{"compound": "CuSbS3", "space_group": "R-3", "system": "(01-12) surface, ending in S over Sb, from the bulk band edges", "method": "HSE06", "ionization potential [eV]": 5.95}
{"compound": "TiOS", "space_group": "P21/m", "method": "r2SCAN+rVV10", "energy of exfoliation [meV/Å^2]": 16.3, "energy cost per atom of exfoliating a layer [meV atom⁻¹]": 48, "exfoliation energy E_exf referenced to a more stable stacking sequence [meV/Å^2]": 18.5, "single-layer ionisation potential [eV]": 6.33, "monolayer electron affinity χ [eV]": 5.41}